DFT results

According to CCSD(T)//ωB97X-D3(BJ), the loss of H2O from GaCl3(OH2) to give GaCl3 in the gas phase (remark: not checked against measurements) has a bond dissociation energy at 0 K of 0.80 eV. At the transition-state theory on r²SCAN+rVV10 level, the reaction O-H* + RuO4 → O-RuO3(OH)* at a full inhibitor layer of methanesulfonic acid (bound by MeSO3H + OH* → CH3SO3* + H2O; 3.4 per nm²), less one molecule per cell, on a-SiO2 with an OH site density of 4.1 sites/nm² (10 Pa gas pressure, 1.45 nm² cell) (remark: not checked against measurements; one patch of a glass that a learned potential made; the product can fall back, so it assumes a further step that takes 1 s; the slab has a lower form; with estimated vibrations) shows a log10 of the net rate per site in s⁻¹, ignoring competing reactions (150 °C) of -19.2, a log10 of the net rate per site in s⁻¹, ignoring competing reactions (250 °C) of -17.9 and a log10 of the net rate per site in s⁻¹, ignoring competing reactions (350 °C) of -16.9. According to rev-vdW-DF2, the band of the Si-H stretch of SiH bonded to three Si (the lower in wavenumber of 2 such; one mode per cell) at the reacting site after the step Si-H* + SiMe3(NMe2) → Si-SiMe3* + HNMe2 on Si(111), with one H on each top Si atom (1.2 nm² cell) (remark: not checked against measurements; the product may have lower forms) has an infrared intensity (per cell, field normal to the surface) of 12 km/mol. According to optB88-vdW//rev-vdW-DF2, loss of one F atom from adsorbed SiF3I to the surface, forming SiF2I* and F*, on Si-terminated NiSi2(111) (remark: the same calculation in rev-vdW-DF2 missed its lab check; the path may rise further; only an estimate, as no saddle converged) has an activation barrier from the adsorbed reactant of 0.44 eV and an energy of the transition state relative to the gas-phase reactant of 0.01 eV. At the scalar-relativistic LDA level, the isolated neutral La–Ta diatomic system (lowest state found, referenced to the free atoms) (remark: not checked against measurements; lacks spin-orbit coupling, which matters here) shows an interaction energy (1.1 Å apart) of 186.3 eV, an interaction energy (1.2 Å apart) of 118.6 eV, an interaction energy (1.3 Å apart) of 74.89 eV, an interaction energy (1.4 Å apart) of 46.74 eV, an interaction energy (1.5 Å apart) of 27.76 eV and an interaction energy (1.6 Å apart) of 15.33 eV. According to LAK + Boltzmann transport with a constant mean free path, Pd5GaAs (P4/mmm) (r2SCAN structure) (remark: not checked against measurements) has a transverse orbital magnetoresistance Δρ/ρ (averaged over three axes, with field times mean free path at 100 T nm) of 1.8 %, a transverse orbital magnetoresistance Δρ/ρ (averaged over three axes, with field times mean free path at 1000 T nm) of 48 %, a longitudinal orbital magnetoresistance Δρ/ρ (averaged over three axes, with field times mean free path at 100 T nm) of 0.45 % and a longitudinal orbital magnetoresistance Δρ/ρ (averaged over three axes, with field times mean free path at 1000 T nm) of 9.3 %. According to HSE06 on r²SCAN geometries, an O atom (bonded to 1 In and 2 Ga at 1.83 to 2.19 Å) in amorphous 1:3:2 indium-gallium-zinc oxide (quenched sample no. 4, free of defects) (remark: such values missed their lab check; a learned potential made the glass) has a quadrupole coupling C_Q of ¹⁷O of 5.81 MHz. At the r²SCAN + Landauer transport level, Al occupying Mo sites at a symmetric tilt boundary in C11b MoSi2 (boundary plane (112), tilt axis [1-10]) (boundary loaded with 1.22 solute atoms per nm²) (remark: this method missed its lab check on pure metals' clean boundaries; may not be converged; sensitive to the cell, as the crystal has few channels) shows a specific resistance added to the clean boundary's of -5.5 fΩ m², a specific resistance of 9.38 fΩ m², a mean electron reflection probability of 54.9 % and a Landauer conductance per area of 0.05853 ×10¹⁵ S/m². According to HSE06 (partly with r²SCAN force constants) + T-matrix and Boltzmann transport, a N-for-O substitution in rutile SnO2 (uncharged, spin moment 1 μB per defect, 1e20 defects per cm³, 300 K, single-mode relaxation time approximation) (remark: the same calculation in r2SCAN missed its lab check; leaves out scattering by the defect's spin or reorientation) has a phonon frequency (below which 50% of the heat is carried) of 3.0 THz and a phonon mean free path (below which 50% of the heat is carried) of 82 nm. At the r²SCAN + a Boltzmann size-effect model level, cubic Li-Ag-Al compound Li2AgAl (F-43m, no. 216) (J ∥ [1-10] on (110), single crystal, Fuchs-Sondheimer-type diffuse surfaces with p = 0) (remark: not checked against measurements; its bulk resistivity comes from a calculation that missed its lab check) shows a thin-film resistivity at 295 K (5 nm thick) of 13.1 μΩ cm, a thin-film resistivity at 295 K (10 nm thick) of 10.2 μΩ cm and a thin-film resistivity at 295 K (20 nm thick) of 8.41 μΩ cm. According to r²SCAN-D4//ωB97X-D3(BJ), the gas-phase DEA reaction WHF4 + e⁻ → WF4⁻ + H (remark: not checked against measurements) has a thermochemical threshold energy at 0 K of 0.51 eV. At the r2SCAN meta-GGA level, Cu_Ni at the (110) APB in cubic Ni-Al compound NiAl (Pm-3m, no. 221) (fault vector 1/2[1-11], slid laterally off the ideal configuration) shows a Bader charge of Cu (on the site nearest the fault plane) of -1.27 e, a distance from Cu to its nearest atom (on the site nearest the fault plane) of 2.498 Å, a Bader charge of Cu (far from the fault) of -1.47 e, a distance from Cu to its nearest atom (far from the fault) of 2.509 Å and a relaxation volume (far from the fault) of 2.0 Å³.